Ru (P6₃/mmc), [21̄1̄0] tensile deformation with full transverse and shear relaxation by r²SCAN => true tensile stress (at 13.8% tensile strain) 30.4 GPa, true tensile stress (at 15% tensile strain) 28.7 GPa
Ge (Fd3̄m), relaxed [100] tensile loading at a fixed hydrostatic pressure of 8 GPa, with the pressurized crystal as the stress and strain reference by RPBE => true tensile stress (at 15% tensile strain) 14.1 GPa, true tensile stress (at 17.5% tensile strain) 15.5 GPa, true tensile stress (at 20% tensile strain) 16.7 GPa